Computed values

A vanadium dopant on a C site in 4H-carborundum (4H phase, k site of the C sublattice, net charge +3, off-center relaxation of V to a vacancy–interstitial-type geometry, N_def = 1 x 10^20 cm^-3, no phonon scattering by free electrons or holes) was studied in PBEsol (partly with r²SCAN force constants) + T-matrix and Boltzmann transport (remark: the same calculation in r2SCAN missed its lab check on dopants that give free carriers; the defect's scattering is probably a little low; from a small supercell, whose images affect the defect strongly), where its mean phonon-defect scattering rate from the force-constant change alone (2 THz) equals 0.87 ns⁻¹, its mean phonon-defect scattering rate from the force-constant change alone (3 THz) equals 7.8 ns⁻¹, its mean phonon-defect scattering rate from the force-constant change alone (4 THz) equals 95 ns⁻¹, its mean phonon-defect scattering rate from the force-constant change alone (6 THz) equals 150 ns⁻¹, its mean phonon-defect scattering rate from the force-constant change alone (8 THz) equals 190 ns⁻¹ and its mean phonon-defect scattering rate from the force-constant change alone (12 THz) equals 230 ns⁻¹.